Simulation summary

Compound & Symmetry & Case & Theory & Result \\
\hline
LuScSb2(10-14) & #166 & slab: large & DFT-r2SCAN & r2SCAN-calculated hydrogen adsorption energy ΔE_H 0.89 eV; CO adsorption energy (r2SCAN) -0.76 eV; ΔE(H*) − ΔE(CO*) computed with r2SCAN 1.66 eV \\
Cu4Te2BrCl(112) & #121 & slab: large & DFT-r2SCAN & r2SCAN-calculated hydrogen adsorption energy ΔE_H 0.13 eV; OOH adsorption energy (r2SCAN) 4.29 eV; ΔE(H*) − ΔE(OOH*) computed with r2SCAN -4.16 eV \\
Co8Zn3Ge5(110) & #221 & slab: large & DFT-r2SCAN & r2SCAN-calculated hydrogen adsorption energy ΔE_H -0.65 eV \\
Mn3FeCo4As2(001) & #139 & slab: large & DFT-r2SCAN & r2SCAN-calculated hydrogen adsorption energy ΔE_H 0.43 eV; CO adsorption energy (r2SCAN) -0.76 eV; ΔE(H*) − ΔE(CO*) computed with r2SCAN 1.19 eV \\
LiCoH3(210) & #221 & - & DFT-r2SCAN & r2SCAN-calculated hydrogen adsorption energy ΔE_H 0.22 eV \\
Ca3Pd4Pb13 & Pmma & (001) surface & DFT-r2SCAN & r2SCAN-calculated hydrogen adsorption energy ΔE_H 0.62 eV; CO adsorption energy (r2SCAN) -0.03 eV; ΔE(H*) − ΔE(CO*) computed with r2SCAN 0.66 eV \\
PtGa(10-10) & #194 & - & DFT-r2SCAN & r2SCAN-calculated hydrogen adsorption energy ΔE_H -0.24 eV; r2SCAN-calculated sulfur adsorption energy ΔE_S 0.01 eV; hydrogen adsorption energy minus sulfur adsorption energy with the r2SCAN meta-GGA functional -0.25 eV \\
Cu2In3Sn & #42 & slab: large & DFT-r2SCAN & r2SCAN-calculated hydrogen adsorption energy ΔE_H 0.11 eV \\